First-principles data

amorphous indium-gallium oxide (1:2 In:Ga), Ga atom (neighbours O at 1.80, 1.92 and 1.93 Å; H at 1.53 Å; nearest metal Ga at 2.89 Å; 1.53 Å from the defect) at an O vacancy holding two H (charge +2; as one H on metal and a hydroxyl; the missing O was bonded to 2 In and 1 Ga; nearest metals Ga at 1.9 Å, In at 2.3 Å, In at 2.4 Å, In at 3.4 Å and Ga at 3.5 Å) by r²SCAN (remark: not checked against measurements; a learned potential made the glass; includes a lasting rearrangement of the glass; without the cell's charged background, about 0.2 eV higher per unit of positive charge; with the core hole its sign may differ) => Ga 1s XPS binding energy shift (initial-state approximation) referenced to the mean of all Ga sites in the defect-free film 0.12 eV, initial-state contribution to the Ga 1s binding energy shift, referenced to the same atom with no defect present -0.08 eV